Within HSE06, Nb_Zr (site 1 of 3) in ZrVN2 (zirconium vanadium nitride) [P3m1] (Nb doping level: 16.7%) is found to have a density of states N(E) averaged over approximately E_F ± 0.4 eV of 0.360 states/eV per atom.
Within HSE06, W_Ru[0] (next to 2 Mo, 8 Ru and 2 W) in ordered W0.25Mo0.75Ru3 [P-6m2] (supercell size: 48 atoms) is found to have a density of states N(E) averaged over approximately E_F ± 0.4 eV of 0.761 states/eV per atom.
HfTi2VSe8 (hafnium titanium vanadium selenide) [P2/m] was studied in GGA-PBEsol, where its density of states N(E) averaged over approximately E_F ± 0.4 eV equals 0.428 states/eV per atom, its spin polarization near the Fermi level equals 50.57 % and its largest atomic spin magnetic moment equals 1.541 μB.
Hf2NbC3 [I4/mmm] was studied in r²SCAN, where its density of states N(E) averaged over approximately E_F ± 0.4 eV equals 0.219 states/eV per atom.